Computed values

Crystal & Space group & Case & Functional & Remark & Result \\
\hline
orthorhombic CsRb2MgBr5(100) slab & Immm & 10.5 Å film & PBEsol & - & ionization potential (IP) 5.24 eV \\
Ba4CaTe5 & R-3m & (11-20) surface, 4.8 Å film & HISS & - & calculated lowest direct bandgap 3.336 eV \\
orthorhombic CaBiO2I(110) slab & Cmcm & 10.5 Å film & HSE12 & - & electron affinity χ 1.82 eV \\
tetragonal Hf3Fe2In & P4/mmm & neutral Hf self-interstitial, 24-atom cell & r2SCAN & doubtful & total magnetic moment per cell 3.607 μ_B; largest on-site spin moment 1.140 μ_B \\
cubic LiCoC4O4 & P-43m & B atom occupying a C lattice site, 25% B & HSE06 & - & calculated largest energy gap near the Fermi level 1.820 eV; calculated gap between the highest occupied and lowest unoccupied levels 1.663 eV; total magnetic moment per cell 1 μ_B; largest on-site spin moment 0.613 μ_B \\
triclinic Y6As2Sb3Bi & P-1 & neutral Bi antisite on the Sb site (site 1 of 2), 36-atom cell, from the pure elements & HSE06 & doubtful: it includes the strain energy of another functional's geometry & formation enthalpy 0.58 eV \\
orthorhombic Cu2O3(010) slab & Fdd2 & 14.9 Å film & r2SCAN & - & ionization potential (IP) 6.94 eV \\
tetragonal Cs2AuH5(100) slab & I4mm & 12.4 Å film & SevenNet-l3i5 (machine-learned potential) & - & E_surf 0.15 J/m^2 \\
orthorhombic SnGe2Se2Te(100) slab & Cmc21 & 8.7 Å film & HSE06 & - & calculated energy band gap 1.12 eV \\
tetragonal Zr3Ti2Ag & P4/mmm & - & HSE12 & - & electronic density of states near the Fermi level (within about 0.2 eV) 0.750 states/eV per atom \\
monoclinic SrTeF6(100) slab & C2/m & 8.9 Å film & HSE06 & - & calculated energy band gap 6.21 eV \\
Ir3RuO8 & Immm & - & PBEsol & - & speed of sound (shear waves, polycrystal) 3.144 km s⁻¹; θD from elastic constants 480.8 K \\
monoclinic Ga5AlNP5 & Pm & neutral N antisite on the P site (site 2 of 5), 24-atom cell, from the pure elements & r2SCAN & - & formation enthalpy 0.59 eV \\
hexagonal SrNi2Al9 & P6/mmm & Pd atom occupying a Ni lattice site, 1 in 12 & r2SCAN+rVV10 & - & electronic density of states near the Fermi level (within about 0.4 eV) 0.325 states/eV per atom \\
Pd2Ge & P31m & In substituting for Pd (11-fold site), 1 in 18 & r2SCAN & - & a-axis lattice constant 6.858 angstrom; cell parameter along the c axis 3.372 angstrom; mean dopant-site bond length (CN = 11) 2.859 angstrom; relative variation of the volume per atom 1.584 % \\
orthorhombic Cu4SiGe & Imma & - & HSE06 & - & electronic density of states near the Fermi level (within about 0.4 eV) 0.251 states/eV per atom \\